Computed values

When CsBa in C2/m (-1% uniaxial strain along [010]) is calculated with DFT-PBEsol, the maximum distance from Cs to its first-shell neighbors is 5.127 angstrom and the mean transverse normal strain is 0.320 %.